## HgGaTeI (P3m1), sheet, 3 layers
HSEsol results
remark: doubtful
electron affinity: 3.7 eV

## W2SnS4Se2, substitutional chlorine impurity at the selenium site (next to 1 Sn and 2 W) in a sheet, 16.7% Cl substitution
r²SCAN results
height between the outermost atoms: 3.492 Å
change in area per atom: 1.567 %